Simulation summary

## S5 Se1 Zn6 [P31m, trigonal]
DFT-LDA results
remark: doubtful: it includes the strain energy of another functional's geometry
mixing energy relative to ZnS and ZnSe in the P63mc structure: 3.594 meV atom⁻¹